Computed values

formula & symmetry & case & functional & result & expt. \\
\hline
Zr2HfTiO8 & Immm & -0.8% biaxial strain in the (001) plane & DFT (PBEsol) & directional harmonic mean hole mass ⟨1/m_h*⟩⁻¹ 1.960 m_0; E(ε) − E(0) 3.175 meV/atom; average in-plane stress (tensile positive) -4.965 GPa & - \\
GaIn3N6Sc2 & Cm, monoclinic & -2% biaxial strain in the (100) plane & DFT (PBEsol) & mean atomic volume 11.4 A^3/atom & - \\
iron(II) sulfide & Pnma, orthorhombic & - & DFT (PBE) & enthalpy of formation -0.28 eV per atom & FeS (iron-rich pyrrhotite): formation enthalpy -23.9 kcal/mol, or -0.518 eV/atom (298 K) \\
In4N3As & Pmm2 & at 10 GPa & DFT (PBEsol) & theoretical band gap E_g 0.00 eV & - \\